Computed values

Cd4Mg3Se2Te5 (#160), on the lattice of Hg4Mg3Se2Te5 | PET-MAD-S 1.6+D3(BJ) (machine-learned potential) | min. optical phonon freq. at Γ (imag. as negative): 17.27 cm⁻¹
AcAgOS (#129) | DFT (PBEsol) | min. optical phonon freq. at Γ (imag. as negative): 42.09 cm⁻¹
ordered Mg0.25Hg0.75Se0.25Te0.75 (#160) | DFT-LDA | min. optical phonon freq. at Γ (imag. as negative): 16.36 cm⁻¹
YNbO4 (#13), +2.4% uniaxial strain along [100] | CHGNet 0.3.0 (machine-learned potential) | min. optical phonon freq. at Γ (imag. as negative): 119.8 cm⁻¹
Mg2SeTe (R-3m), -0.5% uniaxial strain along [1-100] | DFT (PBEsol) | min. optical phonon freq. at Γ (imag. as negative): 78.20 cm⁻¹ | basal-plane (⊥ c) lattice thermal conductivity at room temperature: 2.666 W/m-K | lattice contribution to the c-axis thermal conductivity at room temperature: 3.101 W/m-K
MgCd2Te3 (#36), on the lattice of MgHg2Te3 | CAM-B3LYP | min. optical phonon freq. at Γ (imag. as negative): 37.40 cm⁻¹
Al3B2As5 (#44), on the lattice of Ga3B2As5 | r2SCAN meta-GGA | min. optical phonon freq. at Γ (imag. as negative): 82.30 cm⁻¹
SrCdSi (P63/mmc) | r2SCAN meta-GGA | min. optical phonon freq. at Γ (imag. as negative): 73.19 cm⁻¹
PdNi2Ga (P4/mmm), +1.6% biaxial strain in the (110) plane | DFT (PBEsol) | min. optical phonon freq. at Γ (imag. as negative): 115.2 cm⁻¹
LuScZnIn (#139) | PET-MAD-S 1.6 (machine-learned potential) | min. optical phonon freq. at Γ (imag. as negative): 69.92 cm⁻¹
InAl3P2Sb2 (R3m) | optB88-vdW | min. optical phonon freq. at Γ (imag. as negative): 42.19 cm⁻¹
Cd6Te5Se (#8), +2.25% biaxial strain in the (010) plane, other dimensions held | bond-order (force field) | min. optical phonon freq. at Γ (imag. as negative): 40.75 cm⁻¹
Cs2TlVSe4 (#121) | r2SCAN meta-GGA | min. optical phonon freq. at Γ (imag. as negative): 30.08 cm⁻¹ | one-third of the trace of the high-frequency dielectric tensor: 5.113 | polarization-averaged long-wavelength refractive index: 2.261
TiSi (#123) | GAM | min. optical phonon freq. at Γ (imag. as negative): 314.9 cm⁻¹
ordered Cs0.5Rb1.5TlAgTe2 (#6) | HSE06 hybrid DFT | min. optical phonon freq. at Γ (imag. as negative): 19.96 cm⁻¹
WSi (#129), -1% uniaxial strain along [100] | PET-OMAD-S (machine-learned potential) | min. optical phonon freq. at Γ (imag. as negative): 162.5 cm⁻¹
BeZn3Te4 (#215), +1.5% biaxial strain in the (111) plane, other dimensions held | PBEsol+D3(BJ) | min. optical phonon freq. at Γ (imag. as negative): 54.88 cm⁻¹ | one-third of the trace of the high-frequency dielectric tensor: 8.618 | polarization-averaged long-wavelength refractive index: 2.936 | refractive index difference ne − no: -0.019
In3Ga2Al2As7 (R3m) | PET-OMAD-S+D3(BJ) (machine-learned potential) | min. optical phonon freq. at Γ (imag. as negative): 26.15 cm⁻¹
InAl6Sb3As4 (#12) | PET-MAD-S 1.6 (machine-learned potential) | min. optical phonon freq. at Γ (imag. as negative): 38.99 cm⁻¹
Ga3P2Sb (#115), on the lattice of Al3P2Sb | r2SCAN meta-GGA | min. optical phonon freq. at Γ (imag. as negative): 48.39 cm⁻¹
VOCl2Br (C2/m), on the lattice of TaOCl2Br | HSE06+D3(BJ) | min. optical phonon freq. at Γ (imag. as negative): -778.2 cm⁻¹
NbCu3 (#123) | BEEF-vdW | min. optical phonon freq. at Γ (imag. as negative): 120.5 cm⁻¹
Li2AuInCl6 (#146) | DFT (PBEsol) | min. optical phonon freq. at Γ (imag. as negative): 44.76 cm⁻¹ | one-third of the trace of the high-frequency dielectric tensor: 3.831 | polarization-averaged long-wavelength refractive index: 1.957
CuAl4GaO8 (#160) | HSEsol | min. optical phonon freq. at Γ (imag. as negative): 143.9 cm⁻¹